First-principles data

anatase O₂Ti, complex of a fluorine-for-oxygen substitution and a magnesium-for-titanium substitution, charge 0, spin 1/2, about C2v symmetry, nucleus: Ti with 6 O at 1.84 to 2.07 Å, 2.07 Å from the atom with the most spin, mean of 2 alike by DD-PBE0 on HSE06 geometries (remark: this charge is never the stable one) → isotropic ⁴⁷Ti hyperfine coupling a 3.05 MHz, axial ⁴⁷Ti hyperfine coupling b (A∥ = a + 2b) -0.18 MHz, quadrupole coupling eQVzz/h of ⁴⁷Ti 16.2 MHz, net spin on the atom (in its Voronoi cell) -0.023 electrons